DFT results

spin-polarised G0W0@HSE06 (with r²SCAN+U's spin-orbit coupling added) predicts that MnNa2Se2 in Ibam (start: HSE06) has a HSE06+G0W0 band gap with spin-orbit coupling of 3.80 eV, an energy separation between spin-up and spin-down conduction band minima from one-shot GW on HSE06 with spin-orbit interaction of 0.00 eV and an energy of the lowest unoccupied d state above the CBM (G0W0 on HSE06, with SOC) of 1.02 eV.

spin-polarised G0W0@HSE06 (with r²SCAN+U's spin-orbit coupling added) predicts that Fe2GeO4 in Fd-3m (start: HSE06) has a HSE06+G0W0 band gap with spin-orbit coupling of 2.55 eV, an energy separation between spin-up and spin-down conduction band minima from one-shot GW on HSE06 with spin-orbit interaction of 0.00 eV and an energy of the lowest unoccupied d state above the CBM (G0W0 on HSE06, with SOC) of 1.33 eV.